Crystal & Space group & Theory & Formation enthalpy [eV atom⁻¹] \\
\hline
RbAgThCl6 & P-31c & r2SCAN+rVV10 & -2.07 \\
Co$_{5}$Pt & Cmmm & r2SCAN & -0.04 \\
Ca$_{5}$Zn$_{6}$ & Cmmm & r2SCAN & -0.26 \\
Er2CuB4O10 & P21/c & r2SCAN+U & -2.96 \\
ordered Cs$_{0.8}$Rb$_{0.2}$At & Immm & r2SCAN+rVV10 & -1.56 \\
ScTiAg4Al2 & P4/mmm & r2SCAN & -0.20 \\
Ca2LaZn3 & P4/mmm & r2SCAN & -0.27 \\
YbAuAs & P6$_{3}$/mmc & r2SCAN & -0.97 \\
FeNbSe$_{3}$ & P2$_{1}$/m & r2SCAN+rVV10 & -0.73 \\
Zr$_{6}$Fe$_{2}$Cu & Immm & r2SCAN & 0.03 \\
LiCrV(P$_{2}$O$_{7}$)$_{2}$ & P1 & r2SCAN+U & -2.49 \\
ZrRhCu4 & F-43m & r2SCAN & -0.30 \\